Simulation summary

With GGA-PBEsol, we obtain for V2Mn3CoSi2 in R3m a bulk modulus of 270 GPa.
Calculations on P replacing Al in chalcopyrite copper aluminum disulfide (on 1 of 8 sublattice sites) with TM (remark: doubtful: it includes the strain energy of another functional's geometry) yield a substitution energy of 4.0 eV.
With HSE, we obtain for the (100) facet of tetragonal Zn2SiO4 (zinc silicate) in I-42m, tetragonal (9.4 Å thick film) an electron affinity of 4.7 eV.
Calculations on the (11-20) facet of rhombohedral Sc4Ru2ZnGa in R-3m, rhombohedral (6.9 Å thick film) with r²SCAN yield a density of states within about 0.2 eV of the Fermi level of 0.703 states/eV per atom.